Computed values

1. film of CaCO₃(101̄4) on NaNO₃(101̄4): r²SCAN+rVV10 with HSE06 band edges barrier height for holes going from the film to the substrate 0.577 eV, barrier height for electrons going from the substrate to the film 2.58 eV
2. CaAg(010) on Cu(110), coincidence cell 3: r²SCAN+rVV10 work of separation W_sep 2.13 J m⁻², shortest interfacial contact distance 2.65 Å, V_CPD -1.68 eV
3. GaS monolayer/Os(0001) interface: r²SCAN+rVV10 unrelaxed interfacial cleavage energy 0.958 J m⁻², monolayer–substrate separation 2.36 Å, contact work function 5.48 eV, vacuum-level shift ΔE_vac upon sheet adsorption -1.21 eV
4. β-Al₀.₂₅In₀.₂₅Ga₁.₅O₃/β-Ga₁.₅Al₀.₅O₃ interface, (2̄01) orientation, at the in-plane lattice constant of β-Ga₂O₃: a dielectric-dependent hybrid + SOC barrier height for electrons going from the first layer to the second layer 0.257 eV, computed Eg(first layer) 5.05 eV, computed Eg(second layer) 5.41 eV
5. film of Li₂PdO₂(001) on Ba₂ZnO₃(001): r²SCAN+rVV10 with HSE06 band edges barrier height for holes going from the film to the substrate 0.487 eV, barrier height for electrons going from the substrate to the film -0.735 eV
6. GaP₀.₁₂₅As₀.₈₇₅/Al₀.₇₅Ga₀.₂₅As₀.₈₇₅P₀.₁₂₅ interface, (001) orientation, at the in-plane lattice constant of GaAs₀.₃₁₂₅P₀.₆₈₇₅: HSE06 + SOC barrier height for electrons going from the first layer to the second layer -0.269 eV, barrier height for holes going from the first layer to the second layer 0.457 eV, computed Eg(first layer) 1.57 eV, computed Eg(second layer) 1.76 eV
7. PbS(100) on CsPbF₃(100): r²SCAN+rVV10 work of separation W_sep 0.376 J m⁻², shortest interfacial contact distance 2.64 Å, interface dipole potential 1.69 eV
8. Y3ScO6 (R-3), (21-34) surface: r²SCAN ionization energy 4.8 eV